Calculated properties

surface reaction SiH4_ads → SiH3_ads + H_ads on Ru(0001) with 11.8 × 10¹⁴ cm⁻² of preadsorbed Si, simulation cell of 1.02 nm² in the surface plane | rev-vdW-DF2 (remark: this method missed its lab check on clean surfaces' barriers; an adsorbed state may be short-lived; the layer has a lower arrangement that the search missed) | forward barrier Ea,fwd, referenced to the adsorbed reactant 0.25 eV
amorphous In-Ga-Zn oxide (In:Ga:Zn = 1:1:2), Ga atom (neighbours O at 1.81, 1.82 and 1.85 Å; nearest metal Zn at 3.08 Å; 2.2 Å from the defect) at an O vacancy (charge +1; the missing O was bonded to 2 Ga and 1 Zn; nearest metals Ga at 1.7 Å, Ga at 2.2 Å, Ga at 3.1 Å, Zn at 3.3 Å and Zn at 3.4 Å) | HSE06 on r2SCAN geometries (remark: a learned potential made the glass; this form is never the stable one in HSE06) | integrated s spin density within the atom's PAW sphere 0.035 electrons | atomic p spin population (PAW sphere) 0.056 electrons | atomic d spin population ρd within the PAW radius 0.011 electrons
amorphous gallium-zinc oxide (1:2 Ga:Zn), Ga atom (neighbours O at 1.85, 1.86 and 1.93 Å; H at 1.54 Å; nearest metal Zn at 3.15 Å; 1.54 Å from the defect) at an O vacancy holding one H (charge +1; as H on metal; the missing O was bonded to 2 Ga and 2 Zn; nearest metals Ga at 1.7 Å, Zn at 2.5 Å, Zn at 2.7 Å, Zn at 3.4 Å and Ga at 3.6 Å) | LAK on r2SCAN geometries (remark: such values missed their lab check; a learned potential made the glass; includes a lasting rearrangement of the glass) | C_Q (e²qQ/h) of ⁷¹Ga -28.4 MHz | EFG asymmetry parameter η 0.36
amorphous Ga-Zn oxide (Ga:Zn = 1:1), O atom (bonded to 2 Ga and 1 Zn; 2.81 Å from the defect) at an O vacancy holding one H (charge +1; as H on metal; the missing O was bonded to 2 Ga and 2 Zn; nearest metals Zn at 1.6 Å, Zn at 1.9 Å, Ga at 3.1 Å, Zn at 3.1 Å and Ga at 3.2 Å) | LAK on r2SCAN geometries (remark: such values missed their lab check; a learned potential made the glass; includes a lasting rearrangement of the glass) | ¹⁷O C_Q 5.65 MHz
Si44O66 model of amorphous SiOₓ with x = 1.5, reaction Si-Si + H2O → Si-OH + H-Si of one molecule with one Si-Si bond, reaction at one typical bond 2.33 Å long, with 3 O and 1 Si around the attacked silicon and 1 O and 3 Si around the outgoing one, whose remaining bonds lie 104°, 108° and 114° from the reacting bond | r2SCAN on r2SCAN+rVV10 geometries (remark: not checked against measurements; the glass is a bond-switching model) | energy of the molecular precursor state relative to the gas-phase molecule plus the empty glass -0.25 eV
β-ZrSi (Cmcm), (011) top surface, current along [100], single crystal with fully diffuse surfaces | r2SCAN + a Boltzmann size-effect model (remark: not checked against measurements; its bulk resistivity comes from a calculation that missed its lab check) | resistivity at 295 K for a film thickness of 5 nm 46.8 micro-ohm cm | resistivity at 295 K for a film thickness of 10 nm 31.5 micro-ohm cm | resistivity at 295 K for a film thickness of 20 nm 23.1 micro-ohm cm
amorphous SiO2 with a surface OH density of 4.1 nm⁻², band of the symmetric Si-Cl stretch of Cl bonded to Si (mixed with the motion of the slab's own bonds; skeletal bend at Si bonded to three Cl and O; one mode per cell) at the reacting site after the step O-H* + SiCl4 → O-SiCl3* + HCl, lateral cell size 1.5 nm² | DFT (PBEsol) (remark: such values missed their lab check in r2SCAN+rVV10; one small patch, and a learned potential made the glass; the product may have lower forms; less sure, as it couples to atoms that were held) | harmonic normal-mode frequency 442 1/cm
reaction in which Br2 in water oxidizes the gallium–phosphorus bond of the GaP model cluster GaCl2(H2O)-PH2, explicit solvation by 3 extra waters, 1 molar etchant, oxidation in more than one elementary step | ωB97M-V/SMD//B3LYP-D4 (remark: this method missed its lab check; the metal has fewer neighbors than in many solids, so may react far more easily than its film; the metal may hold too few waters; ωB97M-V's barriers on metals are below measured ones) | activation free energy at 25 °C (largest rise from the reactants or any earlier minimum) 37.1 kJ mol⁻¹ | per-bond log10 TST rate (rate in s⁻¹) for 1 M etchant at T = 25 °C 6.3
free-standing (001) slab of polar orthorhombic (Pca21) Hf0.5Zr0.5O2 with 6 cation layers, c is the polar axis, cation planes alternate between Hf and Zr, per 1×2 cell of 53 Å²: 1 × F⁻ addition on the positive surface, 1 × O-to-F exchange on the negative surface | one-shot HSE06 on r2SCAN+rVV10 orbitals and geometries (remark: not checked against measurements; includes the effect of the field from its faces' net charge) | area-normalized excess energy ΔE/2A (average of both faces, relative to the crystal and free HF and H2O at 0 K) 1.340 J m-2 | formation energy relative to bulk monoclinic P21/c and gas-phase HF and H2O at 0 K 435.3 meV per cation
gaseous AlMe2(hfac), name: (hexafluoroacetylacetonato)dimethylaluminium | ωB97M-V without VV10//ωB97X-D3(BJ) (remark: not checked against measurements) | average static electronic dipole polarizability 18.2 Å³
monoclinic HfO2(001) on amorphous SiO2, Si atom (bonded to 4 O at 1.61 to 1.64 Å; 0.6 Å into the amorphous SiO2 from the interface) in a stack | r2SCAN ΔSCF on HSE06 geometries (remark: atoms' shifts narrowly missed their lab check; one small model of the interface; the frozen core made Si's shifts 12% too large in test molecules) | Si 2p CLS vs. mean BE inside a-SiO2 -0.60 eV
Si(100)-2×1 surface saturated with H–Si–Si–NH2 dimers, all oriented the same way within a row, F atom (bonded to Si of the surface; one of 2 alike) of reacted F2 (split into 2 × F (on Si)), surface concentration Γ = 0.85 nm⁻² | r2SCAN ΔSCF on r2SCAN+rVV10 geometries (remark: not checked against measurements; other products may be lower) | F 1s binding energy shift relative to F bonded to F in gas-phase F2 -6.83 eV | F 1s XPS shift, initial-state part (ref. F bonded to F in F2 gas) -3.79 eV | core-hole screening component of the F 1s XPS shift relative to F-bonded F in gaseous F2 -3.04 eV
perovskite SrTiO3 with 2 In for Ti and 1 O vacancy in 8 formula units, lowest arrangement found, stress-free, space group P1, pseudocubic axes a ≤ b ≤ c | DFT (PBEsol) (remark: the same calculation in r2SCAN+rVV10 missed its lab check; the cell is polar, so this may be a frozen ferroelectric's response; omits the quantum motion that keeps real SrTiO3 non-polar) | ω_soft (E ∥ a) 76 1/cm | soft-mode frequency (E ∥ b) 40 1/cm | polar soft-mode frequency ωSM along c 40 1/cm | soft-mode share of the a-axis lattice permittivity 0.19 | fraction of the b-axis ionic permittivity due to the soft mode 0.25 | soft-mode fraction of the ionic dielectric constant along c 0.16
bare tungsten(110), (cyclopentadienyl)trimethoxohafnium adsorbed on a full inhibitor layer of acetic acid (bound by AcOH → C2H3O2* + ½ H2; 7.4 per nm²), 1.48 nm² periodic slab, gas held at 10 Pa | transition-state theory on rev-vdW-DF2//r2SCAN+rVV10 (remark: not checked against measurements; with estimated vibrations) | common logarithm of the fraction of sites occupied by the intact molecule at equilibrium at 250 °C, disregarding reactions -10.8
isolated neutral Ar–Ta diatomic system, lowest electronic state found, unrestricted calculation | scalar-relativistic LDA (remark: unlike r2SCAN's) | net number of unpaired electrons at 0.6 Å 1 | net number of unpaired electrons at 0.8 Å 1 | net number of unpaired electrons at 2.2 Å 3
amorphous indium-gallium oxide (3:1 In:Ga), In atom (with a share of the trapped electrons; neighbours O at 2.11, 2.15, 2.16, 2.25 and 2.35 Å; nearest metal In at 2.72 Å; 3.14 Å from the defect) at interstitial H (charge -1; as a hydroxyl; nearest metals In at 2.6 Å, In at 2.6 Å, In at 2.6 Å, In at 2.8 Å and In at 3.1 Å) | r2SCAN meta-GGA (remark: a learned potential made the glass; it may ionize in a larger cell; metals trap two of the electrons, and in HSE06 such forms are almost never as stable as charge +1; includes a lasting rearrangement of the glass) | ns(defect) − ns(no defect) within the same atom's sphere 0.05
isolated neutral Ga–Tc diatomic system, CM-frame energies, classical scattering off the repulsive wall of the lowest electronic state found | scalar-relativistic PBE0 (remark: not checked against measurements) | transport cross-section σtr at E = 100 eV 4.24 Å² | transport cross-section σtr at E = 300 eV 2.64 Å² | transport cross-section σtr at E = 1000 eV 1.44 Å² | transport cross-section σtr at E = 3000 eV 0.784 Å²
a-Si3N4 with 4.3 NH2 sites and 4.3 NH sites per nm² of surface, surface N atom (bonded to 2 H and Si, and to Al of the adsorbate; 0.9 Å below the adsorbate-free surface's top heavy atom) beside intact adsorbed AlMe3, surface concentration Γ = 0.86 nm⁻² | PBEsol ΔSCF on r2SCAN+rVV10 geometries (remark: its lab check passed, but had no case like this; one small patch, and a learned potential made the glass; the surface is metastable, as it has a lower form) | N 1s core-level binding energy (CLBE, from the surface's pre-adsorption vacuum level, aligned to one measured peak) 403.22 eV | binding energy offset of the nitrogen 1s photoemission peak from the substrate's own peak 2.06 eV
Nb3AsTe3 (P63/m, no. 176), DFT-r2SCAN optimised crystal structure | LAK + Boltzmann transport with a constant mean free path (remark: the same calculation in r2SCAN missed its lab check; so anisotropic that a polycrystal's value can lie far from the mean) | low-field Hall coefficient R0 for H ∥ a at T = 295 K -8.86 ×10⁻¹⁰ m³/C | low-field ordinary Hall coefficient RH at 295 K for B ∥ c -28.3 ×10⁻¹⁰ m³/C | 295 K ordinary Hall coeff. (low field, avg. over directions, − for electrons, + for holes) -15.3 ×10⁻¹⁰ m³/C
amorphous indium-zinc oxide (1:3 In:Zn), Zn atom (bonded to 4 O at 1.92 to 2.03 Å) (the higher in coupling of 2 such), sample 3, generated by quenching, no defect introduced | LAK on r2SCAN geometries (remark: such values missed their lab check; a learned potential made the glass) | ⁶⁷Zn quadrupole coupling C_Q (eQV_zz/h) 22.6 MHz
lead zirconate titanate 50/50 (R3m, no. 160), Al-for-Pb substitution, 3a site, CN = 9 (O), d_avg = 2.77 Å | r2SCAN meta-GGA | unpaired electron number in the q = +1 state 0.0 | unpaired electron number in the q = 0 state 1
reactant complex of the gas-phase reaction Mo(MeCp)(CO)(NO) + B(OH)(OSiH3)2 → MoH(OB(OSiH3)2)(MeCp)(CO)(NO), singlet; second reactant: a molecular model of boron's hydroxyl; surface modeled: silica | ωB97X-D3(BJ) | Mayer bond order for the additional inter-reactant C-Si bond 0.13 | Hirshfeld fragment charge (first reactant) 0.19 e
Σ3 (112)[1-10] symmetric tilt grain boundary in fluorite CoSi2 | RPBE (remark: not checked against measurements; may include another fault beside the boundary; a lower structure may exist) | work of separation 2.79 J m-2
reaction MoH(Cp)* → Mo(Cp)* + H* on Mo(111) | rev-vdW-DF2 | transition-state Mo–H bond length for the bond being broken 2.56 Å | absolute value of the transition-state imaginary frequency, frozen slab 316 1/cm | q_Bader(ads) at the TS -0.42 e | ZPVE correction to the forward barrier height -0.04 eV